First-principles data

| formula | system | method | remark | result |
|---|---|---|---|---|
| aqueous-phase ligand exchange equilibrium [Ru(H2O)6]³⁺ + C3H3NS ⇄ [Ru(C3H3NS)(H2O)5]³⁺ + H2O | ligand, in any protonation state: thiazole | LC-ωPBE-D3(BJ)/SMD//B3LYP-D4 with no outer waters | the same calculation in ωB97M-V/SMD missed its lab check; the method's mean absolute error on like measurements is 8.8 log units | log stability constant (log₁₀ K) at 25 °C 8.5 |
| aqueous-phase ligand substitution step [Pt(H2O)4]²⁺ + C3H4N2 ⇄ [Pt(C3H4N2)(H2O)3]²⁺ + H2O | ligand, in any protonation state: pyrazole | PBE0-D3(BJ)/SMD//B3LYP-D4 with 12 explicit outer waters | the same calculation in ωB97M-V/SMD missed its lab check; the method's mean absolute error on like measurements is 2.2 log units | log stability constant (log₁₀ K) at 25 °C 13.2 |
| ligand substitution in aqueous medium according to [Cu(C2H3O2)(H2O)5]⁺ + C2H3O2⁻ → [Cu(C2H3O2)2(H2O)3] + 2 H2O | ligand, in any protonation state: acetate | r2SCAN-D4/SMD//B3LYP-D4 with 12 explicit outer waters | the same calculation in ωB97M-V/SMD missed its lab check; the method's mean absolute error on like measurements is 1.9 log units | log stability constant (log₁₀ K) at 25 °C 3.0 |
| complexation reaction [Ga(H2O)6]³⁺ + C4H5NO4²⁻ = [Ga(C4H5NO4)(H2O)3]⁺ + 3 H2O in water | ligand, in any protonation state: iminodiacetate | r2SCAN-D4/SMD//B3LYP-D4 with 12 explicit outer waters | the same calculation in ωB97M-V/SMD missed its lab check; the method's mean absolute error on like measurements is 1.9 log units; a structure keeps a stray imaginary mode | log stability constant (log₁₀ K) at 25 °C 18.3 |
| reaction [Sn(H2O)5]²⁺ + H2PO4⁻ ⇌ [Sn(H2PO4)(H2O)4]⁺ + H2O in aqueous solution | ligand, in any protonation state: phosphate | ωB97M-V/SMD//B3LYP-D4 with 12 explicit outer waters plus a DLPNO-CCSD(T) correction found without them | the same calculation in ωB97M-V/SMD missed its lab check; the method's mean absolute error on like measurements is 2.3 log units | log stability constant (log₁₀ K) at 25 °C 0.1 |
| the aqueous equilibrium [Ru(H2O)6]³⁺ + C7H4O3²⁻ ⇌ [Ru(C7H4O3)(H2O)4]⁺ + 2 H2O | ligand, in any protonation state: salicylate | r2SCAN-D4/SMD//B3LYP-D4 with no outer waters | the same calculation in ωB97M-V/SMD missed its lab check; the method's mean absolute error on like measurements is 8.8 log units | log stability constant (log₁₀ K) at 25 °C 41.5 |
| aqueous complex formation ([Pb(H2O)6]^2+ + C3H4N2 = [Pb(C3H4N2)(H2O)4]^2+ + 2 H2O) | ligand, in any protonation state: pyrazole | PBE0-D3(BJ)/SMD//B3LYP-D4 with no outer waters | the same calculation in ωB97M-V/SMD missed its lab check; the method's mean absolute error on like measurements is 8.8 log units | log stability constant (log₁₀ K) at 25 °C 0.8 |
| the aqueous equilibrium [Co(C2H4NO2)(H2O)4]⁺ + C2H4NO2⁻ ⇌ [Co(C2H4NO2)2(H2O)2] + 2 H2O | ligand, in any protonation state: glycinate | r2SCAN-D4/SMD//B3LYP-D4 with no outer waters | the same calculation in ωB97M-V/SMD missed its lab check; the method's mean absolute error on like measurements is 8.8 log units | log stability constant (log₁₀ K) at 25 °C 9.9 |
| reaction [Bi(H2O)8]³⁺ + C2H8N2 ⇌ [Bi(C2H8N2)(H2O)5]³⁺ + 3 H2O in aqueous solution | ligand, in any protonation state: ethylenediamine | ωB97M-V/SMD//B3LYP-D4 with 12 explicit outer waters | this method missed its lab check; the method's mean absolute error on like measurements is 1.8 log units; a structure keeps a stray imaginary mode | log stability constant (log₁₀ K) at 25 °C 10.5; standard Gibbs free energy of reaction at 25 °C -59.7 kJ mol⁻¹ |
| reaction [Ir(H2O)6]³⁺ + NO3⁻ ⇌ [Ir(NO3)(H2O)5]²⁺ + H2O in aqueous solution | ligand, in any protonation state: nitrate | ωB97M-V/SMD//B3LYP-D4 with 12 explicit outer waters plus a DLPNO-CCSD(T) correction found without them | the same calculation in ωB97M-V/SMD missed its lab check; the method's mean absolute error on like measurements is 2.3 log units | log stability constant (log₁₀ K) at 25 °C 1.8 |
| aqueous-phase ligand exchange equilibrium [V(H2O)6]³⁺ + NH3 ⇄ [V(NH3)(H2O)5]³⁺ + H2O | - | PBE0-D3(BJ)/SMD//B3LYP-D4 with 12 explicit outer waters | the same calculation in ωB97M-V/SMD missed its lab check; the method's mean absolute error on like measurements is 2.2 log units | log stability constant (log₁₀ K) at 25 °C 2.7 |
| formation of [ZrCl3(H2O)4]⁺ from [ZrCl2(H2O)6]²⁺ and Cl⁻ in aqueous solution with release of 2 H2O | - | ωB97M-V/SMD//B3LYP-D4 with 12 explicit outer waters | this method missed its lab check; the method's mean absolute error on like measurements is 1.8 log units | log stability constant (log₁₀ K) at 25 °C -1.5; standard Gibbs free energy of reaction at 25 °C 8.7 kJ mol⁻¹ |
| SO3²⁻ coordination to aqueous [Cu(H2O)4]⁺ forming [Cu(SO3)(H2O)2]⁻ with loss of 2 H2O | ligand, in any protonation state: sulfite | PBE0-D3(BJ)/SMD//B3LYP-D4 with 12 explicit outer waters | the same calculation in ωB97M-V/SMD missed its lab check; the method's mean absolute error on like measurements is 2.2 log units | log stability constant (log₁₀ K) at 25 °C 8.4 |
| reaction [Ru(H2O)6]²⁺ + NO3⁻ ⇌ [Ru(NO3)(H2O)5]⁺ + H2O in aqueous solution | ligand, in any protonation state: nitrate | ωB97M-V/SMD//B3LYP-D4 with no outer waters | this method missed its lab check; the method's mean absolute error on like measurements is 8.1 log units | log stability constant (log₁₀ K) at 25 °C 4.3; standard Gibbs free energy of reaction at 25 °C -24.5 kJ mol⁻¹ |
| aqueous-phase conversion of [Ga(H2O)6]³⁺ to [Ga(C6H5O3)(H2O)4]²⁺ by uptake of C6H5O3⁻ and loss of 2 H2O | ligand, in any protonation state: maltolate | LC-ωPBE-D3(BJ)/SMD//B3LYP-D4 with no outer waters | the same calculation in ωB97M-V/SMD missed its lab check; the method's mean absolute error on like measurements is 8.8 log units | log stability constant (log₁₀ K) at 25 °C 27.5 |
| complexation reaction [Ga(H2O)6]³⁺ + C2H6O7P2²⁻ = [Ga(C2H6O7P2)(H2O)4]⁺ + 2 H2O in water | ligand, in any protonation state: 1-hydroxyethane-1,1-diphosphonate | r2SCAN-D4/SMD//B3LYP-D4 with no outer waters | the same calculation in ωB97M-V/SMD missed its lab check; the method's mean absolute error on like measurements is 8.8 log units | log stability constant (log₁₀ K) at 25 °C 25.1 |
| the aqueous equilibrium [VF5(H2O)] + F⁻ ⇌ [VF6]⁻ + H2O | - | ωB97M-V/C-PCM//B3LYP-D4 with no outer waters | the same calculation in ωB97M-V/SMD missed its lab check | log stability constant (log₁₀ K) at 25 °C 24.8 |
| Au(H2O)2+ + NH3 = Au(NH3)(H2O)+ + H2O (aqueous) | - | ωB97M-V/C-PCM//B3LYP-D4 with no outer waters | the same calculation in ωB97M-V/SMD missed its lab check | log stability constant (log₁₀ K) at 25 °C 15.9 |
| aqueous-phase ligand substitution [Cd(H2O)7]²⁺ + C3H3N2⁻ → [Cd(C3H3N2)(H2O)5]⁺ + 2 H2O | ligand, in any protonation state: pyrazole | ωB97M-V/SMD//B3LYP-D4 with 12 explicit outer waters plus a DLPNO-CCSD(T) correction found without them | the same calculation in ωB97M-V/SMD missed its lab check; the method's mean absolute error on like measurements is 2.3 log units | log stability constant (log₁₀ K) at 25 °C 7.7 |
| [Co(H2O)6]³⁺(aq) + Cl⁻(aq) ⇌ [CoCl(H2O)5]²⁺(aq) + H2O | - | ωB97M-V/SMD//B3LYP-D4 with no outer waters | this method missed its lab check; the method's mean absolute error on like measurements is 8.1 log units | log stability constant (log₁₀ K) at 25 °C 14.4; standard Gibbs free energy of reaction at 25 °C -82.4 kJ mol⁻¹ |
| aqueous-phase conversion of [In(H2O)6]³⁺ to [In(C2H3O3)(H2O)4]²⁺ by uptake of C2H3O3⁻ and loss of 2 H2O | ligand, in any protonation state: glycolate | LC-ωPBE-D3(BJ)/SMD//B3LYP-D4 with no outer waters | the same calculation in ωB97M-V/SMD missed its lab check; the method's mean absolute error on like measurements is 8.8 log units | log stability constant (log₁₀ K) at 25 °C 10.4 |
| complexation reaction [Pb(HO2)(H2O2)(OH)] + HO2⁻ → [Pb(HO2)3]⁻ + H2O in water | ligand, in any protonation state: peroxide | r2SCAN-D4/SMD//B3LYP-D4 with no outer waters | the same calculation in ωB97M-V/SMD missed its lab check; the method's mean absolute error on like measurements is 8.8 log units | log stability constant (log₁₀ K) at 25 °C 12.8 |
| complexation reaction [Sc(H2O)7]³⁺ + C2O4²⁻ = [Sc(C2O4)(H2O)5]⁺ + 2 H2O in water | ligand, in any protonation state: oxalate | ωB97M-V/SMD//B3LYP-D4 with 12 explicit outer waters plus a DLPNO-CCSD(T) correction found without them | the same calculation in ωB97M-V/SMD missed its lab check; the method's mean absolute error on like measurements is 2.3 log units | log stability constant (log₁₀ K) at 25 °C 14.5 |
| the aqueous equilibrium [ScF(H2O)5]²⁺ + F⁻ ⇌ [ScF2(H2O)4]⁺ + H2O | - | DLPNO-CCSD(T)/CBS//B3LYP-D4 plus ωB97M-V/SMD solvation with no outer waters | the same calculation in ωB97M-V/SMD missed its lab check; the method's mean absolute error on like measurements is 9.5 log units | log stability constant (log₁₀ K) at 25 °C 22.8 |